DFT results

r2SCAN predicts that MnNp3N6 (Cmc21) has a formation energy per atom of -1.24 eV/atom. r2SCAN predicts that monoclinic La₂Ag₂Al₃ (C2/m) has an average net Bader charge per La atom of 1.29 e, an average net Bader charge per Ag atom of -1.26 e and an average net Bader charge per Al atom of -0.02 e. r2SCAN gives LiGaRh4O8 (F-43m) a band gap pressure coefficient of 8.5 meV/GPa, a theoretical band gap volume deformation potential of -1.48 eV, a theoretical volume deformation potential of the minimum direct band gap of -1.48 eV and a modulus of hydrostatic compression of 175 GPa. r2SCAN predicts that tetragonal SrAu₂ZnSi (I4̄m2) has an electric field gradient (EFG) Vzz at strontium nuclei of 2.28 ×10²¹ V/m², an electric field gradient asymmetry η at the strontium nucleus of 0.00, a modulus of the strontium nuclear quadrupole coupling e²Qq/h of 16.8 MHz, a highest NQR transition frequency for Sr of 2.80 MHz, an electric field gradient (EFG) Vzz at zinc nuclei of 2.65 ×10²¹ V/m² and an electric field gradient asymmetry η at the zinc nucleus of 0.00. r2SCAN+U gives monoclinic K₂VW₃O₁₂ (C2/m) an energy above the hull (EAH) of 35 meV atom⁻¹ and a D_calc of 5.50 g/cm³. r2SCAN gives monoclinic Cu₂CoSe₄ (C2/m) a real part of the relative permittivity at 633 nm of -8.0 and an imaginary part of the relative permittivity at 633 nm of 20. r2SCAN predicts that tetragonal MgNiP (P4/nmm) has an interband contribution to ε2 at 0.5 eV of 31, an interband contribution to ε2 at 0.75 eV of 25, an interband contribution to ε2 at 1 eV of 25, an interband contribution to ε2 at 1.25 eV of 12, an interband contribution to ε2 at 1.5 eV of 5.8 and an interband contribution to ε2 at 2 eV of 3.6. r2SCAN predicts that tetragonal SmRh₂Ge₂ (I4/mmm) has an avg. Bader vol. (Sm) of 18.3 Å^3, an avg. Bader vol. (Rh) of 18.5 Å^3 and an avg. Bader vol. (Ge) of 16.7 Å^3. r2SCAN+U predicts that K3Cu2VCl9 (P-3m1) has a theoretical band-gap energy of 0.00 eV. r2SCAN gives tetragonal YMg₄Ag₅ (P4/mmm) a spectral width of the hyperbolic regime of 0.00 eV and an absorptive part ε2 of the interband dielectric function averaged from 800 to 2500 nm of 23. r2SCAN shifted to the HSE06 gap predicts that orthorhombic CaZrO₃ (Cmcm) has a direct absorption onset at α = 1 μm⁻¹ of 5.27 eV, a theoretical absorption edge offset above Eg of 0.72 eV, a direct absorption onset at α = 10 μm⁻¹ of 5.61 eV, a direct absorption coefficient at 589 nm of 0.00 per μm and an ideal solar cell efficiency for a 0.5 μm thick absorber with direct absorption only of 0.0 %. r2SCAN+rVV10 gives orthorhombic CaY₄Bi₅ (Immm) an avg. Bader vol. (Ca) of 14.9 Å^3, an avg. Bader vol. (Y) of 17.6 Å^3 and an avg. Bader vol. (Bi) of 46.1 Å^3.